Computed values

According to PBE0, a neutral bromine vacancy defect (Vac_Br) (site 2 of 2) in K4HClBr2 (P2/m) (32 atoms/cell) has a calculated largest Eg near the Fermi energy of 3.024 eV, a calculated energy of the lowest unoccupied state relative to the highest occupied state of 1.565 eV, a total spin moment ms of the cell of 1 μB and a largest atomic spin magnetic moment of 0.008 μB.